[r²SCAN+rVV10] isolated slab with 8 metal-atom layers built from bulk P21/c Hf0.5Zr0.5O2 in the (-101) orientation, Hf and Zr ordered on alternate planes, 3 peroxide-forming O added to each side of the 35 Å² slab cell (remark: not checked against measurements; the k-mesh can miss a band edge): average ionization potential of the two surfaces = 7.48 eV, electron affinity E_vac − E_C (avg. of both sides) = 4.17 eV, calculated electronic band gap (counting any surface states) = 3.30 eV